Computed values

At the DFT (PBEsol) level, PdCuSb2 (P-3m1) shows a bulk modulus B0 of 105 GPa.
In the lab, unstrained ZnS (cubic, F-43m) shows a band gap of 3.67 eV (298 K). According to hybrid DFT (HSE06), zinc-blende ZnS (-2% [001] uniaxial strain) has a calculated min. direct gap of 3.191 eV.
At the HSEsol level, ZnCu2SnTe3Se (Cm) shows a mean atomic volume of 26.5 Å3/atom.
At the DFT (r2SCAN) level, Ga3Al2BAs6 (P3m1) shows a lowest optical phonon frequency at Γ (imaginary shown as negative) of 43.58 cm^-1.